Calculations on CaLa₂RhS₅O (space group P1, #1) with DFT-PBEsol yield a ΔEf of -1.8 eV per atom.
With DFT-HSE06, we obtain for the (112̄0) SrMg₂F₆ surface (space group P3̄1m, #162) (5.2 Å thick film) a valence band maximum below the vacuum level of 10.0 eV.
Calculations on a Si substitutional on N (site 1 of 5) in Ga₂Al₂BN₅ (space group Imm2, #44) (with 10% silicon) with DFT-PBEsol (remark: doubtful) yield a net spin magnetisation per cell of 0.248 Bohr magnetons and a largest on-site spin moment of 0.084 Bohr magnetons.
Calculations on neutral C at an interstitial site in MgWRh₆ (space group P4/mmm, #123) (32-atom supercell, referenced to the pure elements) with r²SCAN+SOC (remark: doubtful: it includes the strain energy of another functional's geometry) yield a formation energy E_f of -0.3 eV.
Calculations on a Hf substitutional on Zr (next to 1 N) in Zr₂Nb₂CN (space group P4mm, #99) (with 12.5% hafnium) with MS-B86bl yield an electronic DOS in a window of about ±0.4 eV centered on the Fermi energy of 0.665 states/eV per atom.
Calculations on the (010) CaH₂F₄ surface (space group Fddd, #70) (10.1 Å thick film) with DFT-PBEsol yield a γ_surf of 0.4 J/m^2.
Calculations on an As substitutional on Ge in A15-type V₃Ge (substitution level 1/8) with DFT-r2SCAN yield a substitutional energy of -0.6 eV.
With DFT-r2SCAN, we obtain for As substituting for Cu in Cu (space group Fm-3m) (1 in 27) (remark: doubtful) an electronic DOS in a window of about ±0.4 eV centered on the Fermi energy of 0.307 states/eV per atom.